compound; space group; case; method; remark; result
4H-silicon carbide; -; boron–oxygen defect pair (B_C–O_C), 4H polytype, charge -1, on the C site with 4 Si at 1.89 Å, atom: B with 4 Si at 1.92 to 1.99 Å, part of the defect; r2SCAN ΔSCF; such values missed their lab check, which had only other elements; "ΔE_B(B 1s) relative to B_Si (q = -1) -3.56 eV; B 1s initial-state CLS vs. B_Si (q = -1) -3.26 eV; final-state component of the B 1s CLS (vs. B_Si with q = -1) -0.30 eV"
clean Ru(0001); -; "B atom (in B2H5; bonded to 3 H and B, and to 2 Ru of the surface) of reacted B2H6 (split into B2H5 (on Ru) and H (on Ru)), surface coverage 0.99 nm⁻²"; RPBE ΔSCF on r2SCAN+rVV10 geometries; "not checked against measurements; other products may be lower"; B 1s core-level shift relative to B bonded to 4 H and one B in gas-phase B2H6 after adding the work function of the adsorbate-free surface -2.92 eV
w-aluminum nitride; -; boron–vacancy defect pair (B_Al–V_Al), charge -3, atom: B with 4 N at 1.50 to 1.76 Å, part of the defect; PBEsol ΔSCF on r2SCAN geometries; such values missed their lab check, which had only other elements; ΔE_B(B 1s) relative to B_Al (q = 0) -1.74 eV
bare (100)-oriented silicon surface with asymmetric dimers in a primitive (2×2) pattern; -; "B atom (in B2H6; bonded to 4 H) of reacted B2H6 (rearranged), surface coverage 0.85 nm⁻²"; PBEsol ΔSCF on r2SCAN+rVV10 geometries; "not checked against measurements; other products may be lower"; ΔBE(B 1s) vs. B bonded to 4 H and B in B2H6(g) -2.65 eV
h-boron nitride; P63/mmc; nitrogen vacancy (V_N), at the measured lattice, charge -1, atom: B with 2 N at 1.57 Å and 2 B at 2.03 to 2.06 Å, 1.1 Å from the defect; HSE06 ΔSCF on r2SCAN geometries; such values missed their lab check, which had only other elements; B 1s core-electron binding energy shift (ΔCEBE) relative to the pristine lattice -1.89 eV
α-quartz silica; P3221; boron–hydrogen defect pair (B_Si–H_i), charge 0, atom: B with 3 O at 1.37 to 1.38 Å, part of the defect; r2SCAN ΔSCF; such values missed their lab check, which had only other elements; "ΔE_B(B 1s) relative to B_Si (q = -1) 1.55 eV; B 1s initial-state CLS vs. B_Si (q = -1) 1.52 eV; final-state component of the B 1s CLS (vs. B_Si with q = -1) 0.03 eV"
clean Ir(111); -; B atom (bonded to 3 H, and to 3 Ir of the surface) of intact adsorbed BH3, surface coverage 0.98 nm⁻²; PBEsol ΔSCF on r2SCAN+rVV10 geometries; "not checked against measurements; at best metastable, as a reacted form is lower"; ΔE_B(B 1s) relative to B bound to 3 H in BH3(g), with the adsorbate-free work function φ added to the Fermi-referenced E_B -3.21 eV
bare monoclinic HfO2(-111); -; "B atom (bonded to 4 H and B; one of 2 alike) of intact adsorbed B2H6, coverage 0.76 per nm²"; r2SCAN ΔSCF on r2SCAN+rVV10 geometries; "not checked against measurements; at best metastable, as a reacted form is lower"; "ΔBE(B 1s) vs. B bonded to 4 H and B in B2H6(g) -0.76 eV; initial-state contribution to the B 1s core-level shift relative to B bonded to 4 H and B in gas-phase B2H6 0.77 eV; final-state contribution to the B 1s core-level shift relative to B bonded to 4 H and B in gas-phase B2H6 -1.53 eV"
Si3N4(0001) (β phase, NH2: 6.0 nm⁻², NH: 6.0 nm⁻²); -; "B atom (in B2H5; bonded to 3 H and B, and to N of the surface; one of 2 alike) of the adsorbed product of the step N-H* + B2H6 → N-B2H5* + H2, surface coverage 0.67 nm⁻²"; r2SCAN ΔSCF on r2SCAN+rVV10 geometries; "not checked against measurements; the product may have lower forms"; "ΔBE(B 1s) vs. B bonded to 4 H and B in B2H6(g) -3.13 eV; initial-state contribution to the B 1s core-level shift relative to B bonded to 4 H and B in gas-phase B2H6 -1.54 eV; final-state contribution to the B 1s core-level shift relative to B bonded to 4 H and B in gas-phase B2H6 -1.59 eV"